formula & symmetry & functional & result \\
\hline
Cu$_{2}$HfS$_{2}$Se & C2/m, No. 12 & DFT-HSE06 & calculated lowest direct band-gap energy E$_{dir}$ 1.752 eV \\
Co$_{2}$Ag$_{2}$Ir$_{3}$ & Cm, No. 8 & DFT-PBEsol & magnetization M 0.57 μ_B/atom \\
FePt$_{5}$ & C2/m, No. 12 & PET-OMat-S (machine-learned potential) & G$_{VRH}$ 69.53 GPa; E$_{Hill}$ 183.1 GPa; isotropic Poisson ratio (VRH) 0.316; longitudinal wave velocity of the polycrystalline aggregate 3.707 km/s; S-wave velocity of the polycrystalline material 1.921 km/s; elastic-constant Debye temperature T$_{D}$ 258.7 K \\
Nb$_{7}$Cr & I4/mmm, No. 139 & optB86b-vdW & near-Fermi-level density of states (DOS, window half-width ≈ 0.2 eV) 1.379 states/eV per atom \\